{"formula": "CdGe2Tm2", "sg": "P4/mbm", "xc": "DFT-r2SCAN", "volume [Å³/atom]": 21.3}
{"formula": "Li3InH6", "sg": "P21/c", "xc": "DFT-r2SCAN", "volume [Å³/atom]": 9.5}
{"formula": "Au9BaCu2", "sg": "I4_1/amd", "xc": "DFT-r2SCAN", "volume [Å³/atom]": 18.9}
{"formula": "IrP2RuY", "sg": "I-4m2", "xc": "DFT-r2SCAN", "volume [Å³/atom]": 15.5}